At the PET-OMat-S (machine-learned potential) level, VNbTi2O8 (#21) shows a bulk modulus of 170 GPa.

At the PET-MAD-S 1.6 (machine-learned potential) level, Cd8SeS3Te4 (#156) shows a bulk modulus of 45 GPa.